Compound; Symmetry; Theory; E_f [eV atom⁻¹]
monoclinic NiPd₃Cu₆; P2₁/m; r2SCAN; -0.1